Calculated properties

At the r2SCAN shifted to the HSE06 gap level, Ba2FrNb3O10 in P4/mmm shows a lowest photon energy with direct absorption coefficient α_dir ≥ 1 μm⁻¹ of 3.77 eV, a theoretical absorption onset relative to the band gap of 1.02 eV, a lowest photon energy with direct absorption coefficient α_dir ≥ 10 μm⁻¹ of 4.28 eV, an α_dir(589 nm) of 0.00 per μm and an ideal solar cell efficiency for a 0.5 μm thick absorber with direct absorption only of 0.2 %.
At the r2SCAN+rVV10 level, BaAgCmSe3 in Cmcm shows a VB1–VB2 splitting in the spin channel of the VBM of 0.00 eV.